Calculated properties

[r2SCAN meta-GGA] HfMoGe (Pnma): n(Hf 5d) per atom summed over filled states = 3.1, mean energy of the filled hafnium 5d states measured from the Fermi level = -2.70 eV, n(Mo 4d) per atom summed over filled states = 5.3, mean energy of the filled molybdenum 4d states measured from the Fermi level = -2.71 eV, n(Ge 4s) per atom summed over filled states = 1.2, mean energy of the filled germanium 4s states measured from the Fermi level = -9.96 eV
[HSE06 hybrid DFT] AgMnTe2 (P21/m): calculated bandgap = 0.00 eV
[r2SCAN meta-GGA] V2RuSi (Ama2): Drude plasma frequency = 4.44 eV, Fermi-surface rms average of vF = 4.24 ×10⁵ m/s, ρ·λ = 10.8 ×10⁻¹⁶ Ω m², smallest intraband plasma frequency = 4.35 eV, plasma frequency along the direction where it is highest = 4.51 eV, ρλ along the most favorable axis = 10.1 ×10⁻¹⁶ Ω m²
[r2SCAN meta-GGA] RbTlGeO3 (P-1): E_hull = 27 meV/atom, cohesive energy = 4.13 eV atom⁻¹, theoretical density = 5.55 g cm⁻³, spin-orbit-corrected formation energy per atom = -1.569 eV atom⁻¹
[r²SCAN+rVV10] C17H20ClN (P21): average electron effective mass = 4.00 m0
[r2SCAN meta-GGA] Ba4ZnAl3 (Pmm2): bulk resistivity times mean free path along the axis where the product is largest = 72.4 ×10⁻¹⁶ Ω m², spin polarization P of the electric current = -26 %
[r2SCAN meta-GGA] Sc3Pt5 (Cmmm): first-neighbor distance r(Sc–Pt) = 2.69 angstrom
[r²SCAN+rVV10] YSn2Se4 (Cmcm), 119Sn Mössbauer resonance: Sn IS vs. CaSnO3 or SnO2 = 3.28 mm/s, QS(Sn) = 0.37 mm/s, zz component of the Sn electric-field-gradient tensor in its principal axis system = -4.48 ×10²¹ V/m², electric field gradient asymmetry η at the tin nucleus = 0.12
[r²SCAN + spin-orbit coupling] bismuth oxysulfide (Bi2O2S) (I4/mmm): VB spin splitting = 0.00 meV, spin-splitting coefficient αVB = 0.00 eV Å, conduction-band spin splitting = 0.00 meV, conduction-band spin-splitting coefficient α = 0.00 eV Å
[r²SCAN+U] Co3NbO8 (Cc): volume = 10.4 Å3/atom
[r²SCAN+U] ZnFeF5 (P-1): heat of formation = -2.57 eV atom⁻¹
[r2SCAN meta-GGA] SrPdAgGa2 (P4/nmm): zz component of the Sr electric-field-gradient tensor in its principal axis system = -0.57 ×10²¹ V/m², electric field gradient asymmetry η at the strontium nucleus = 0.00, magnitude of e²qQ/h at the Sr site = 4.23 MHz, highest nuclear quadrupole resonance frequency of strontium = 0.705 MHz, zz component of the Pd electric-field-gradient tensor in its principal axis system = 6.17 ×10²¹ V/m², electric field gradient asymmetry η at the palladium nucleus = 0.00
[r2SCAN meta-GGA] ZrCoC (P-62m): zz component of the Zr electric-field-gradient tensor in its principal axis system = -1.38 ×10²¹ V/m², electric field gradient asymmetry η at the zirconium nucleus = 0.72, magnitude of e²qQ/h at the Zr site = 5.89 MHz, highest nuclear quadrupole resonance frequency of zirconium = 1.63 MHz, zz component of the Co electric-field-gradient tensor in its principal axis system = 0.26 ×10²¹ V/m², electric field gradient asymmetry η at the cobalt nucleus = 0.98
[r2SCAN meta-GGA] ZrCoGa (P-62m): zz component of the Zr electric-field-gradient tensor in its principal axis system = -3.10 ×10²¹ V/m², electric field gradient asymmetry η at the zirconium nucleus = 0.03, magnitude of e²qQ/h at the Zr site = 13.2 MHz, highest nuclear quadrupole resonance frequency of zirconium = 3.96 MHz, zz component of the Co electric-field-gradient tensor in its principal axis system = 4.06 ×10²¹ V/m², electric field gradient asymmetry η at the cobalt nucleus = 0.98
[r²SCAN+rVV10] LaMgInSe3 (Cmcm) (remark: elastically unstable): elastic stiffness constant C11 = 66.7 GPa, elastic stiffness constant C12 = 20.3 GPa, elastic stiffness constant C13 = 18.3 GPa, elastic stiffness constant C22 = 26.9 GPa, elastic stiffness constant C23 = 13.8 GPa, elastic stiffness constant C33 = 66.0 GPa
[r²SCAN+rVV10] K2Tl2Te2Se (C2/m): reflectance (λ = 450 nm) = 25 %, reflectance (λ = 550 nm) = 37 %, reflectance (λ = 633 nm) = 49 %, reflectance (λ = 650 nm) = 49 %
[r²SCAN+rVV10] CsEuTaS4 (P21/m): average electron effective mass = 1.70 m0
[r²SCAN+rVV10] C4H16B2N2 (P-1): conduction-band effective mass at 21° to the b direction = 0.94 m0, conduction-band effective mass at 12° from the c axis = 1.3 m0, effective electron mass at 7° to the a* axis = 6.0 m0
[r2SCAN meta-GGA] Nb2N3 (Pnma): heat of formation = -1.13 eV atom⁻¹
[r2SCAN meta-GGA] SrBr2·H2O (Pnma): n(O 2p) per atom summed over filled states = 5.0, barycentre of the filled part of the O 2p band referenced to the valence band edge Ev = -5.06 eV, n(H 1s) per atom summed over filled states = 0.4, barycentre of the filled part of the H 1s band referenced to the valence band edge Ev = -7.67 eV, n(Br 4p) per atom summed over filled states = 5.7, barycentre of the filled part of the Br 4p band referenced to the valence band edge Ev = -1.08 eV
[r2SCAN meta-GGA] Mg5RuZn6 (Cmmm): imaginary part of the interband dielectric function at 3 eV = 17, imaginary part of the interband dielectric function at 5 eV = 4.3
[r²SCAN+U] Mg30NiTiO32 (P4/mmm): me* along c = 5.2 m0
[r2SCAN meta-GGA] Fe13Si2 (P-1): zz component of the Si electric-field-gradient tensor in its principal axis system = 0.68 ×10²¹ V/m², electric field gradient asymmetry η at the silicon nucleus = 0.15
[r2SCAN meta-GGA] MgTa2Ir3Sb3 (Cc): energy offset between the first and second valence bands = 0.11 eV
[r2SCAN meta-GGA] Sr2AuZn4Si3 (P-4m2): N_4d(EF) of Sr in states/(eV·Sr atom) = 0.33, N_5d(EF) of Au in states/(eV·Au atom) = 0.070, N_3d(EF) of Zn in states/(eV·Zn atom) = 0.013, N_3p(EF) of Si in states/(eV·Si atom) = 0.35
[r2SCAN meta-GGA] HfCo2Pd (P4/mmm): heat of formation = -0.31 eV atom⁻¹
[r2SCAN meta-GGA] NaAg2AcF8 (I422): effective hole mass parallel to the ab plane = 20 m0
[r2SCAN meta-GGA] VCo4Ge2 (R-3m): d(log moment)/d(log volume) = 3.38, bulk modulus = 165 GPa
[r²SCAN+rVV10] Tl2U3S8 (C2/m): density of states at the Fermi energy = 0.086 per eV per atom
[r²SCAN+U] VOF (Ama2): fully spin-polarised energy range at the top of the valence band = 2.42 eV, energy of the other spin channel's band edge above the conduction band minimum = 1.41 eV
[r2SCAN meta-GGA] CsKNp2O7 (P4/mmm): first-neighbor distance r(Np–O) = 1.85 angstrom, first-neighbor distance r(K–O) = 2.91 angstrom, first-neighbor distance r(Cs–O) = 3.32 angstrom
[r2SCAN meta-GGA] KUVO6 (P21/c): first-neighbor distance r(V–O) = 1.61 angstrom, first-neighbor distance r(U–O) = 1.80 angstrom, first-neighbor distance r(K–O) = 2.71 angstrom